Task: estimate the r2SCAN meta-GGA result for cleavage through a sheet of La on Mo sites in the (100) plane of Mo [Im-3m] (2.52 La per nm² or 1 per 4 primitive cells of the plane, neutral cell, cut between atomic planes 1.58 Å apart, with La in the crystal before cleaving) (remark: r2SCAN probably overstates the clean faces' magnetism).
Answer: Bader charge of La 0.47 e, shortest La-Mo distance 2.792 Å and expansion normal to the sheet 0.14 Å

Q: What does r2SCAN meta-GGA give for a lanthanum-on-titanium substitution (La_{Ti}) in hexagonal Ti3SiC2 (titanium silicocarbide) [P63/mmc, #194] (lowest-energy inequivalent site)?
A: The Bader charge of La is 1.38 e, the magnetic moment of La is 0 μB, the relaxation volume is 15.6 Å³, the shortest La-C distance is 2.60 Å, the shortest La-Si distance is 2.99 Å and the shortest La-Ti distance is 3.23 Å.